Cs2RuCl5Br [I4mm], V_{Ru}^0 center, pure-element reservoirs, 36-atom supercell by WC -> formation energy E_f 3.49 eV
Nb3Au2(110) [I4/mmm], 7.2-Å-thick slab by vdW-DF2 (remark: doubtful: it includes the strain energy of another functional's geometry) -> γ_surf 1.26 J/m²
TlCoCl3 [P63/mmc], (10-10) surface, 11.7 Å film by HSE06 hybrid DFT -> maximum local spin moment 2.689 μ_B
Ta4TiV3Fe4 [P2/m] by PET-OMat-S (machine-learned potential) -> modulus of rigidity (Hill average) 71.73 GPa, isotropic Young's modulus in the Voigt–Reuss–Hill (VRH) scheme 191.3 GPa, frequency of the highest optical mode at Γ in the computed cell 388.9 cm⁻¹, ΔH_mix relative to TaVFe (Imma) and TaTiFe (Imma) 6.130 meV per atom, ν_VRH 0.333, speed of sound (longitudinal, polycrystalline) 5.061 km s⁻¹
Ru7Rh5 [P3m1] by PBEsol+DMFT -> maximum PM-phase persistent d-shell moment 0.137 μ_B, maximum instantaneous local moment of a d shell 1.613 μ_B
Ir7Si [Fm-3m], B_{i}^0 center, 32-atom host supercell by HSE06 hybrid DFT -> D(E) averaged from about 0.4 eV below to about 0.4 eV above EF 0.495 states/eV per atom
La2Pd3InSi4 [P-4m2], In_{Si}^0 center (site 2 of 3), 30-atom host supercell by DFT (PBEsol) -> D(E) averaged from about 0.4 eV below to about 0.4 eV above EF 0.351 states/eV per atom
Rb2PdF3Cl(110) [Amm2], 5.3-Å-thick slab by HISS -> calculated bandgap 4.78 eV
Zr2CrN3 [Immm] by HISS -> D(E) averaged from about 0.2 eV below to about 0.2 eV above EF 0.202 states/eV per atom, degree of spin polarisation around EF 3.32 %, maximum local spin moment 3.002 μ_B
stannite Cu2CdSnSe4 [I-42m], N_{Se} center, substituted fraction x = 1/16 by HSE06 hybrid DFT -> calculated largest energy gap near the Fermi level 0.598 eV, calculated energy separation between the highest filled and lowest empty states 0.000 eV [experimental value: undoped Cu2CdSnSe4 (stannite, I-42m): band gap = 0.9 eV (298 K)]
YBiO2Se [Cmcm] by SevenNet-l3i5 (machine-learned potential) -> polycrystalline shear wave velocity 1.684 km s⁻¹, ΘD (elastic) 212.9 K
AuInSb [F-43m] by PET-OMat-S (machine-learned potential) (remark: without LO-TO splitting) -> top zone-centre optical mode 91 cm⁻¹
SrCaCu2F8 [I-4], Ga_{Cu} center (site 2 of 2), substituted fraction x = 1/8 by HSE06 hybrid DFT (remark: doubtful) -> calculated largest energy gap near the Fermi level 1.815 eV
Mn7FeB8 [Cm] by PET-OMat-S (machine-learned potential) -> modulus of rigidity (Hill average) 169.1 GPa, isotropic Young's modulus in the Voigt–Reuss–Hill (VRH) scheme 410.8 GPa, frequency of the highest optical mode at Γ in the computed cell 751.9 cm⁻¹, ΔH_mix relative to MnB (Pnma) and FeB (Pnma) 0.991 meV per atom, ν_VRH 0.215, speed of sound (longitudinal, polycrystalline) 8.422 km s⁻¹
Y3AgGa12 [P4/mmm], Ag_{Y}^0 center (site 2 of 2), pure-element reservoirs, 32-atom supercell by DFT (PBEsol) -> formation energy E_f 2.86 eV
TiNbZnSn [Pmmm], Sn_{Zn}^0 center, pure-element reservoirs, 32-atom supercell by r2SCAN+SOC -> formation energy E_f 0.82 eV
Li2MgRuO4 [P2/m] by DFT (PBEsol) -> D(E) averaged from about 0.4 eV below to about 0.4 eV above EF 0.314 states/eV per atom, degree of spin polarisation around EF -70.28 %, maximum local spin moment 1.232 μ_B
W2Mo3S2Se8 [Cm], 2D slab, 2-layer slab by r2SCAN+D3(BJ)-ATM -> E_vac − E_CBM 4.00 eV
AgIn5 [P4/mmm] by vdW-DF2 -> D(E) averaged from about 0.4 eV below to about 0.4 eV above EF 0.449 states/eV per atom
V3Cr(110) [P4/mmm], 4.1-Å-thick slab by HSE06 hybrid DFT -> calculated bandgap 0.00 eV
Ti2GeO6 [C2/c], (010) surface, 12.3 Å film by DFT (PBEsol) -> E_vac − E_CBM 3.40 eV
Sc2Rh6B [Fm-3m] by DFT (PBEsol) -> bulk modulus B0 221 GPa
Sc2V3O8 [C2/m], Cl_{O} center (next to 1 Sc and 2 V), substituted fraction x = 1/16 by DFT-LDA -> D(E) averaged from about 0.4 eV below to about 0.4 eV above EF 0.618 states/eV per atom, degree of spin polarisation around EF 49.04 %, total spin moment per cell 8.276 μ_B, maximum local spin moment 1.619 μ_B
hcp Al(10-11) [P6_3/mmc], 10.9-Å-thick slab by rev-vdW-DF2 -> E_vac − EF 4.26 eV [experimental value: Al (phase not stated): work function = 4.41 eV (one particular crystal face)]